HSE03 gives MnNi4Au (space group P-1) (remark: not the ground state) a density of states within about 0.4 eV of the Fermi level of 0.322 states/eV per atom, a spin polarisation near the Fermi level of -25.73 % and a largest spin moment on one atom of 4.208 μB.

r²SCAN gives ScCo$_2$C (space group P6$_2$22) (uniaxially strained by -1.2% along [1$\bar{1}$00]) a density of states within about 0.4 eV of the Fermi level of 0.816 states/eV per atom, an energy relative to the unstrained cell of 1.176 meV/atom and a uniaxial stress, positive in tension of -2.904 GPa.

N12 predicts that BaSrPdAg$_3$Ga$_4$ (space group I2$_1$2$_1$2$_1$) (uniaxially strained by +4.5% along [001]) has a density of states within about 0.4 eV of the Fermi level of 0.548 states/eV per atom.

GGA-PBEsol gives Rb$_3$NiO$_2$ (space group P4$_2$/mnm) (uniaxially strained by +2.25% along [110]) a density of states within about 0.4 eV of the Fermi level of 0.469 states/eV per atom, a spin polarisation near the Fermi level of -98.00 %, a largest spin moment on one atom of 0.755 μB, an energy relative to the unstrained cell of 1.977 meV/atom and a uniaxial stress, positive in tension of 1.194 GPa.

optB88-vdW gives ScNb$_2$O$_6$ (space group P$\bar{1}$) a density of states within about 0.4 eV of the Fermi level of 0.410 states/eV per atom.

GGA-PBEsol gives In3NAs2 (space group P3m1) a density of states within about 0.4 eV of the Fermi level of 0.134 states/eV per atom.

GGA-PBEsol predicts that MgZr$_2$Pt$_4$Zn (space group R$\bar{3}$m) (R$\bar{3}$m-ordered, unlike-pair fraction 50%) has a density of states within about 0.4 eV of the Fermi level of 0.478 states/eV per atom and an energy relative to the R-3m order with 100% unlike pairs of 37.20 meV/atom.

HISS predicts that PuSi3 (space group P4/mmm) has a density of states within about 0.4 eV of the Fermi level of 0.331 states/eV per atom and a largest spin moment on one atom of 4.446 μB.